Q: What does N12 give for tetragonal NaCd2GaS4 [I-42m]?
A: The hole effective mass (harmonic mean over directions) is 0.528 m_0.

Task: estimate the r2SCAN+D4 result for monoclinic CuAg2C3N3Se3 [Cm].
Answer: hole effective mass (harmonic mean over directions) 0.596 m_0

Q: What does HSE06 give for orthorhombic Cd2AlNO2 [Cmc2_1] (remark: doubtful)?
A: The hole effective mass (harmonic mean over directions) is 2.570 m_0.

Q: What does HSE06 give for rhombohedral GdZnAsO [R-3m]?
A: The hole effective mass (harmonic mean over directions) is 0.286 m_0 and the largest local magnetic moment (spin contribution) is 6.859 μB.

Q: What does r²SCAN give for rhombohedral CdHgZn5Te7 [R3m]?
A: The hole effective mass (harmonic mean over directions) is 0.265 m_0.

Task: estimate the r²SCAN result for orthorhombic ScInO3 [Pna2_1] (remark: doubtful).
Answer: hole effective mass (harmonic mean over directions) 2.297 m_0

Q: What does r2SCAN+rVV10 give for monoclinic Ge3STe2 [Cm] (remark: doubtful)?
A: The hole effective mass (harmonic mean over directions) is 0.214 m_0.

Q: What does r2SCAN+D3(BJ) give for rhombohedral K5H4F [R-3m]?
A: The hole effective mass (harmonic mean over directions) is 2.223 m_0.

Task: estimate the r²SCAN result for tetragonal YAlO2S [P4mm] (remark: doubtful).
Answer: hole effective mass (harmonic mean over directions) 0.819 m_0

Q: What does LMBJ give for Sc2In2AlN5 [R-3m]?
A: The hole effective mass (harmonic mean over directions) is 0.749 m_0.

Task: estimate the LDA result for rhombohedral Zn3Ga2O6 [R3m].
Answer: hole effective mass (harmonic mean over directions) 0.942 m_0

Task: estimate the GAM result for tetragonal CsRbS [P4_2/mmc].
Answer: hole effective mass (harmonic mean over directions) 2.400 m_0, shear modulus (VRH average) 4.47 GPa, Hill-averaged Young's modulus 12.17 GPa, C11 22.08 GPa and C12 13.12 GPa

Task: estimate the PBEsol result for rhombohedral MgZnO2 [R3m] (+2% biaxial strain parallel to (0001), zero out-of-plane strain) (remark: doubtful).
Answer: hole effective mass (harmonic mean over directions) 0.666 m_0

Task: estimate the r²SCAN result for Mg2CdP2 [P3m1].
Answer: hole effective mass (harmonic mean over directions) 0.336 m_0

Q: What does PBEsol give for rhombohedral LaSc3O6 [R-3] (remark: doubtful)?
A: The hole effective mass (harmonic mean over directions) is 2.095 m_0.

Task: estimate the r2SCAN+SOC result for triclinic In4AlGaP4Sb2 [P1] (remark: doubtful).
Answer: hole effective mass (harmonic mean over directions) 0.135 m_0

Q: What does AK13 give for defect zinc-blende Si3P4 (remark: doubtful)?
A: The hole effective mass (harmonic mean over directions) is 0.431 m_0.

Q: What does rMS-RPBEl give for orthorhombic Al6AsSb5 [Pmm2]?
A: The hole effective mass (harmonic mean over directions) is 0.307 m_0.

Task: estimate the WC result for rhombohedral Sr2AuO2F [R-3m] (remark: doubtful).
Answer: hole effective mass (harmonic mean over directions) 5.091 m_0

Q: What does WC give for trigonal CaZn2As2 [P-3m1]?
A: The hole effective mass (harmonic mean over directions) is 0.142 m_0.

Q: What does PBEsol give for orthorhombic Na3Li3H4At2 [C222]?
A: The hole effective mass (harmonic mean over directions) is 0.738 m_0, the shear modulus (VRH average) is 14.17 GPa, the Hill-averaged Young's modulus is 35.34 GPa, the maximum phonon frequency at Γ (simulation cell) is 860.4 1/cm, the alloy formation enthalpy from the I4/mmm parent compounds Na3H2At and Li3H2At is 2.767 meV per atom and the Poisson's ratio (Voigt–Reuss–Hill average) is 0.247.

Q: What does LDA give for MgSbO2F [P21/m]?
A: The hole effective mass (harmonic mean over directions) is 1.764 m_0.

Task: estimate the OFR2 result for rhombohedral BiInSb2Se6 [R3m].
Answer: hole effective mass (harmonic mean over directions) 0.714 m_0

Q: What does r²SCAN give for CuSc3P2Te2 [P-4m2]?
A: The hole effective mass (harmonic mean over directions) is 1.293 m_0.

Q: What does LDA give for trigonal ScCu3Ga2O6 [P-3m1] (remark: doubtful)?
A: The hole effective mass (harmonic mean over directions) is 1.607 m_0.

Task: estimate the PBEsol result for trigonal RbKZn2P2 [P-3m1].
Answer: hole effective mass (harmonic mean over directions) 0.187 m_0, shear modulus (VRH average) 28.82 GPa, Hill-averaged Young's modulus 70.09 GPa, C11 119.2 GPa and C12 33.60 GPa

Q: What does PBEsol give for orthorhombic Mg4SnS5 [Immm]?
A: The hole effective mass (harmonic mean over directions) is 0.218 m_0, the shear modulus (VRH average) is 44.38 GPa, the Hill-averaged Young's modulus is 110.6 GPa, the Poisson's ratio (Voigt–Reuss–Hill average) is 0.246 and the isotropic aggregate V_P is 6.308 km s⁻¹.

Task: estimate the vdW-DF-C09 result for tetragonal Ba3Sc2Cu2O5S2 [I4/mmm].
Answer: hole effective mass (harmonic mean over directions) 1.131 m_0

Q: What does LDA give for tetragonal MgBeGe2P4 [I-4]?
A: The hole effective mass (harmonic mean over directions) is 0.284 m_0.

Task: estimate the PBEsol result for tetragonal Cs2Rb2OAt2 [I4/mmm] (remark: doubtful).
Answer: hole effective mass (harmonic mean over directions) 1.435 m_0

Task: estimate the PBEsol result for monoclinic Y2Se3 (yttrium(III) selenide) [C2/c].
Answer: hole effective mass (harmonic mean over directions) 0.386 m_0, shear modulus (VRH average) 28.36 GPa, Hill-averaged Young's modulus 70.89 GPa, Poisson's ratio (Voigt–Reuss–Hill average) 0.250 and isotropic aggregate V_P 4.144 km s⁻¹

Task: estimate the LDA result for cubic BaSrAuSb [F-43m].
Answer: hole effective mass (harmonic mean over directions) 0.231 m_0